First-principles data

Ge4SSe3 [P-1, #2], Zr-for-Ge substitution, ordered alloy, Wyckoff 2i, site coordination 1 S + 2 Se, d_avg = 2.53 Å by HSE06 -> nearest-neighbour Zr–S distance, charge state +2 2.55 angstrom, off-center displacement of Zr (charge state +2) 0.46 angstrom, nearest-neighbour Zr–S distance, charge state +1 2.58 angstrom, off-center displacement of Zr (charge state +1) 0.43 angstrom, nearest-neighbour Zr–S distance, charge state 0 2.58 angstrom, off-center displacement of Zr (charge state 0) 0.48 angstrom